DFT results

Cu3 Li1 S4 Ti1 (P-43m); r²SCAN; r2SCAN high-frequency relative permittivity: 6.45
Na2PdC2 (P-3m1); r²SCAN; r2SCAN high-frequency relative permittivity: 6.58
As1 Li1 S1 Te1 (C2); r²SCAN; r2SCAN high-frequency relative permittivity: 23.77
tetragonal TlS (I4/mcm); r²SCAN; r2SCAN high-frequency relative permittivity: 8.54
hexagonal Na3P (P63/mmc); r²SCAN; r2SCAN high-frequency relative permittivity: 6.35
CsAuTe (Pmma); r²SCAN; r2SCAN high-frequency relative permittivity: 5.07
Hf1 In1 Se3 (P-3m1); r²SCAN; r2SCAN high-frequency relative permittivity: 8.11
GaSe (P-6m2); r²SCAN; r2SCAN high-frequency relative permittivity: 6.86 [experimental value: electronic permittivity = 6.73 (ε, in the basal plane, infrared reflectivity)]
cubic KSbF6; r²SCAN; r2SCAN high-frequency relative permittivity: 1.91
Cs2HgTa2O7 (Imm2); r²SCAN; r2SCAN high-frequency relative permittivity: 4.48
KZnP (P63/mmc); r²SCAN; r2SCAN high-frequency relative permittivity: 6.84
Al7 Mg1 P7 Te1 (Pmc21); r²SCAN; r2SCAN high-frequency relative permittivity: 7.22
Ge2 N3 Na1 (Cmc21); r²SCAN; r2SCAN high-frequency relative permittivity: 4.67
Lu1 Na1 O6 Si2 (C2/c); r²SCAN; r2SCAN high-frequency relative permittivity: 2.82
scrutinyite-type SnO2; r²SCAN; r2SCAN high-frequency relative permittivity: 4.18 [experimental value: SnO2 (rutile, P42/mnm): electronic permittivity = 4]
As1 Cl6 Rb1 (R-3m); r²SCAN; r2SCAN high-frequency relative permittivity: 3.38
scheelite-type TlReO4; r²SCAN; r2SCAN high-frequency relative permittivity: 3.56
Au1 La1 O3 (Pbcm); r²SCAN; r2SCAN high-frequency relative permittivity: 5.26
Mg(HSO4)2·H2O (P2/c); r²SCAN; r2SCAN high-frequency relative permittivity: 2.28
Br2 Cl2 Ga1 Na1 (Cmcm); r²SCAN; r2SCAN high-frequency relative permittivity: 2.73
defect chalcopyrite CdAl2Se4; r²SCAN; r2SCAN high-frequency relative permittivity: 5.53
O4 P1 Sc1 (F-43m); r²SCAN; r2SCAN high-frequency relative permittivity: 2.17
Cs2CaBr4 (I4/mmm); r²SCAN; r2SCAN high-frequency relative permittivity: 2.71
Br6 Cs2 Th1 (Fm-3m); r²SCAN; r2SCAN high-frequency relative permittivity: 3.09
BaMgF4 (Cmc21); r²SCAN; r2SCAN high-frequency relative permittivity: 2.21
Cs4RbBr5 (R-3m); r²SCAN; r2SCAN high-frequency relative permittivity: 2.93
B1 Ga1 O4 Sr1 (Cc); r²SCAN; r2SCAN high-frequency relative permittivity: 3.10
Al1 Mg1 N3 Si1 (P21); r²SCAN; r2SCAN high-frequency relative permittivity: 4.12
Cs2 Hf2 O5 (C2/m); r²SCAN; r2SCAN high-frequency relative permittivity: 3.18
Be1 O4 S1 (I-4); r²SCAN; r2SCAN high-frequency relative permittivity: 2.34
Li2 O3 Ti1 (C2/m); r²SCAN; r2SCAN high-frequency relative permittivity: 4.38
Li3TeF (Pm-3m); r²SCAN; r2SCAN high-frequency relative permittivity: 4.46